DFT results

formula & symmetry & system & theory & result & measured \\
\hline
Hf$_{3}$NbC$_{4}$ (hafnium niobium carbide) & Pm$\bar{3}$m, #221 & - & PBEsol with the coupling to phonons & Sommerfeld coefficient γ 5.71 mJ/(mol K²) & - \\
Tl$_{2}$O (thallium oxide) & P6$_{3}$/mmc, #194 & - & HSE06+D3 & calculated least direct gap 0.94 eV; density 10.77 g/cm³; energy above competing phases 43 meV/atom & Tl2O (rhombohedral, R-3m): density 10.36 g/cm³ \\
FrLi(N3)2 & I-42d & - & hybrid DFT (HSE06) & calculated least direct gap 5.71 eV & - \\
YSbBr$_{6}$ & P312, #149 & - & r2SCAN+rVV10 & quadrupole coupling of ¹²¹Sb 0.12 mm/s & - \\
SnGe$_{2}$O$_{5}$ & P$\bar{1}$, #2 & - & DFT (r2SCAN) & density 6.09 g/cm³; energy above competing phases 117 meV/atom; cohesive energy 4.76 eV/atom & - \\
Li$_{2}$CdTeI$_{2}$ & Imm2, #44 & - & r2SCAN+rVV10 & volume 33.3 Å³ per atom & - \\
Ta$_{2}$ReRu intermetallic & Fm$\bar{3}$m, #225 & - & DFT (r2SCAN) & volume 15.9 Å³ per atom & - \\
KZn4P3 & R-3m & - & DFT (r2SCAN) & hole mass in the heaviest direction 2.953 mₑ; holes' distance to the next band at their edge 0.00 eV; mean mass of the heavier carrier 0.51 mₑ & - \\
LiTlO2 & R-3m & - & DFT (r2SCAN) & electronic permittivity 5.03; lowest optical vibration 14 cm⁻¹; highest vibration at Γ, with the longitudinal shift 507 cm⁻¹; frequency of Li in step with its own copies 245 cm⁻¹ & - \\
Hf2SiO6 & Imm2 & - & hybrid DFT (HSE06) & calculated least direct gap 5.24 eV & - \\
KSb(BO$_{3}$)$_{2}$ & R$\bar{3}$, #148 & temperature: 300 & Boltzmann equation in r2SCAN & mean lattice thermal conductivity at 300 K by the Boltzmann equation in r2SCAN 7.34 W/(m K) & - \\
YScCl$_{3}$ (yttrium scandium chloride) & C2/m, #12 & - & r2SCAN+rVV10 & formation energy -2.17 eV per atom & - \\